Compound & Space group & Case & Functional & Remark & Result \\
\hline
NH3-promoted aqueous-phase hydrolysis of the Ga-O linkage in the Ga(OH)2(H2O)-OGa(OH)2(H2O) cluster representing Ga2O3 & - & 3 further explicit waters, etchant at 1 mol/L, hydrolysis & ωB97M-V/SMD//B3LYP-D4 & this method missed its lab check; the metal has fewer neighbors than in many solids, so may react far more easily than its film; the metal may hold too few waters; ωB97M-V's barriers on metals are below measured ones; forms with a further bridge, which can be much lower, were left out & free energy of activation ΔG_act (25 °C, max. rise from reactants or any prior minimum) 31.9 kJ/mol; log10 of the Eyring rate constant per bond (s⁻¹) at 25 °C and 1 M etchant 7.2 \\
the gas-phase dissociation TiF(NH2)⁻ → Ti(NH2) + F⁻ & - & - & ωB97M-V//ωB97X-D3(BJ) & not checked against measurements & reaction energy for dissociation at 0 K 3.84 eV \\
pristine Ru(0001) & - & reaction Ru(PhEt)(Et-chd) → Ru(PhEt)* + Et-chd* (Ru(PhEt)(Et-chd) = (1-ethyl-1,4-cyclohexadiene)(ethylbenzene)ruthenium) at a full inhibitor layer of (dimethylamino)trimethylsilane (bound by SiMe3(NMe2) → SiC5H14N* + ½ H2; 1.9 per nm²), 1.57 nm² cell, gas at 10 Pa & transition-state theory on r2SCAN+rVV10 & not checked against measurements; a spectator ligand has slipped on or left its metal; from a constrained structure, not a true saddle; the inhibitors move aside, over an unknown barrier; with estimated vibrations & log10 of the rate constant of the reverse reaction in s⁻¹ at 250 °C -10.0 \\
MoCp adsorbed on Si-terminated hexagonal MoSi2(10-11) & - & - & optB88-vdW//rev-vdW-DF2 & the same calculation in rev-vdW-DF2 missed its lab check & reaction energy of formation from solid molybdenum, gaseous CH4 and gaseous H2 4.26 eV \\
removal of one hydrogen atom from an isolated CoHCl molecule to leave CoCl & - & - & ωB97M-V//ωB97X-D3(BJ) & not checked against measurements & D_0 2.60 eV \\
one Na atom on a perfect, vacancy-free 1H-WSe2 ML sheet (freestanding) & - & where it lands, in a periodic sheet of 81 atoms & r2SCAN+rVV10 & the spin state depends on the k-mesh & highest occupied eigenvalue aligned to the electrostatic vacuum potential on the atom's side -3.01 eV; absolute LUMO level on the vacuum scale, atom side -2.93 eV \\
Nd-substituted anatase TiO2 with 2 Nd on the Ti sublattice and 1 vacancy on the O sublattice per 12 f.u. & - & lowest arrangement found, stress-free, space group P1, the ideal anatase cell's axes a ≤ b, single domain at 0 K and fixed strain & r2SCAN+rVV10 with PBEsol's Born charges and ε∞ & this method missed its lab check; the anatase cell is partly reconstructed & mean static relative permittivity 25.5; zero-frequency relative permittivity along a 29.8; static εr along b 25.6; zero-frequency relative permittivity for E ∥ c 21.1 \\
wurtzite GaN & P6_3mc, hexagonal & lanthanum substituting for gallium (La_Ga), neutral, 1e20 defects/cm³, averaged over directions & HSE06 (partly with r2SCAN force constants) + T-matrix and Boltzmann transport & the same calculation in r2SCAN missed its lab check; from a small supercell, whose images affect the defect strongly & κ_lat at 300 K with boundary scattering (L = 20 nm) 16.4 W/mK; κ_lat at 300 K with boundary scattering (L = 100 nm) 34.3 W/mK; κ_lat at 300 K with boundary scattering (L = 1000 nm) 56.1 W/mK \\